DFT results

According to r²SCAN+rVV10, Ce substituting for In in InScO3 [R3c] (1 in 8) has a ΔE_sub of -4.08 eV. At the RPBE level, C1 Ge1 Si2 [Cm] shows a mean density of states in a window of roughly ±0.2 eV centred on E_F of 0.127 states/eV per atom. According to HSE06@PBE, the Cl4 Mg1 Na2(100) surface [Pbam] (13.7 Å thick film) has an ionisation energy of 7.79 eV. At the PBE+D3(BJ) level, MoVS4 [P-3m1] shows a mean density of states in a window of roughly ±0.4 eV centred on E_F of 0.267 states/eV per atom, a spin polarization ratio near the Fermi energy of -19.07 % and a maximum spin magnetic moment on a single atom of 0.711 Bohr magnetons. At the PBE+D3(BJ) level, a freestanding sheet of Pt1 S2 Se2 Sn1 [P2/m] (layer number N = 1) shows a cleaving energy of 0.43 J m-2. According to PBE, vanadium replacing titanium (10-fold site) in Ge1 Pt2 Si1 Ti2 [R3m] (biaxially strained by -0.8% in the (0001) plane ({111} in cubic notation), substituted fraction 1/8) has a net spin magnetization integrated over the cell of 1 Bohr magnetons and a maximum spin magnetic moment on a single atom of 1.105 Bohr magnetons. According to PBE+D3(BJ), chlorine replacing oxygen (Cl_O) (next to 3 Sn) in O4 Sn1 Zr1 [P-3m1] (1 out of 16) has a ΔE_sub of 2.06 eV. At the PBE0@PBE level, the alumina(11-20) surface [R-3] (4.8 Å thick film) shows a calculated VBM–CBM gap of 6.02 eV. Measurements on bulk Al2O3 (phase not stated) find a band gap of 9.0 eV (approximate). At the PBE level, a neutral silicon-on-carbon antisite defect (Si_C) in C1 Si7 [Amm2] (C-rich case, periodic cell with 32 atoms) shows an E_f of -1.96 eV. According to HSE06, a neutral Ge vacancy (site 4 of 5) in GeC [P3m1] (30-atom cell) has a calculated energy of the lowest unoccupied state relative to the highest occupied state of 0.717 eV and a maximum spin magnetic moment on a single atom of 0.473 Bohr magnetons. At the optB88-vdW level, the Mg1 Sb2(010) surface [P2₁/m] (10.1 Å thick film) shows a mean density of states in a window of roughly ±0.2 eV centred on E_F of 0.245 states/eV per atom. At the optB88-vdW level, a neutral vacancy on the antimony sublattice (V_Sb) (next to 6 Se) in Sb2 Se2 Te1 [R3m] (35 atoms per supercell, pure elements as reference) shows an E_f of 2.09 eV. According to PBEsol, the Al4 Ni1 Zn1(100) surface [I422] (6.0 Å thick film) has a work function φ of 4.39 eV. According to r²SCAN+D3(BJ), iodine replacing selenium (I_Se) (site 2 of 3) in Ga1 In3 S1 Se3 [P3m1] (1 out of 12) (remark: doubtful: the moment doesn't fit the electron count, so bands are partly filled on this k-mesh) has a calculated width of the largest electronic gap close to E_F of 0.588 eV and a calculated energy of the lowest unoccupied state relative to the highest occupied state of 0.000 eV. According to PBE, SrZn4Cu [Cmmm] (remark: doubtful: it includes the strain energy of another functional's geometry) has a ΔE_f of -0.18 eV per atom. At the PBEsol level, the aluminum phosphate(001) surface [P2₁] (13.4 Å thick film) shows an E_surf of 0.86 J m-2. According to r²SCAN+rVV10, a freestanding sheet of tin monoxide [Pmn2₁] (layer number N = 1) has a conduction band minimum below the vacuum level of 2.81 eV. In experiments on SnO (P4/nmm), the electron affinity is 3.8 eV (printed film about 4 nm thick, UPS). At the HSE06@PBE level, K2AgAs [Cmcm] shows a calculated width of the largest electronic gap close to E_F of 1.796 eV and a calculated energy of the lowest unoccupied state relative to the highest occupied state of 1.796 eV. At the EAM (force field) level, the Co1 Fe2 Ni1(110) surface [P4/mmm] (7.2 Å thick film) shows an E_surf of 1.76 J m-2. At the r²SCAN+rVV10 level, the Au1 In2(100) surface [P4/nmm] (8.9 Å thick film) (remark: doubtful: it includes the strain energy of another functional's geometry) shows an E_surf of 0.72 J m-2. At the SevenNet-0 (machine-learned potential) level, Al2 Ge1 O6 Sn1 [R3] shows a ΔE_f of -2.07 eV per atom. At the HSE06@PBE level, As4 Sr3 [Fdd2] shows a calculated direct band gap of 1.328 eV. At the PBEsol level, the Cl1 Li1 N1 Y1(11-20) surface [R3m] (3.5 Å thick film) shows a calculated direct band gap of 2.114 eV. At the PET-OMat-S+D3(BJ) (machine-learned potential) level, Cl6 La1 Y1 [P-6] shows a polycrystalline shear modulus in the Voigt-Reuss-Hill approximation of 20.11 GPa, a Young's modulus E in the Hill approximation of 51.22 GPa, a highest zone-center phonon frequency of the computed cell of 261.2 cm^-1, a Poisson's ratio (Voigt–Reuss–Hill average) of 0.273, a longitudinal wave velocity of the polycrystalline aggregate of 4.168 km s⁻¹ and a polycrystalline shear wave velocity of 2.328 km s⁻¹. At the PBEsol level, NiPd3SiGe3 [Pm] shows a ΔE_f of -0.49 eV per atom. At the rSCAN level, Al1 In1 N2 [P3m1] shows a calculated VBM–CBM gap of 1.39 eV. In experiments on Al0.5In0.5N (alloy, wurtzite, P63mc), the optical gap is 2.56 eV (film, sputtered on sapphire, degenerate n-type 10^20-10^21 cm-3, Burstein-Moss shifted). According to PBEsol, Pb3C2Ge [P3m1] has a volume per atom of 22.3 A^3/atom. At the r2SCAN level, Ga3AlN2P2 [Cmm2] (remark: doubtful: it includes the strain energy of another functional's geometry) shows a ΔE_f of -0.48 eV per atom. At the rev-vdW-DF2 level, a freestanding sheet of 2H-tin disulfide (2-layer slab) shows a conduction band minimum below the vacuum level of 5.48 eV. Measurements on SnS2 (P-3m1) find an electron affinity of 4.16 eV (single crystal, 300 K, slight surface contamination, possible band bending, XPS and IPES). According to PBEsol, a slab cut parallel to the (001) plane of Al2 Ti1 (≈12 Å thick, Al → Pt substitution at the outermost Al sites) has an electronic density of states at the Fermi level N(E_F) of 0.670 states/eV per atom. At the LDA level, neutral hydrogen at an interstitial site (Hᵢ) in graphite (carbon) [P6₃/mmc] (calculated in a cell of 36 atoms) (remark: doubtful: the moment doesn't fit the electron count, so bands are partly filled on this k-mesh) shows a net spin magnetization integrated over the cell of 0.567 Bohr magnetons and a maximum spin magnetic moment on a single atom of 0.036 Bohr magnetons. At the PBE level, Fe₂W Laves phase (remark: doubtful) shows a mean density of states in a window of roughly ±0.4 eV centred on E_F of 1.135 states/eV per atom, a spin polarization ratio near the Fermi energy of 8.24 % and a maximum spin magnetic moment on a single atom of 1.171 Bohr magnetons.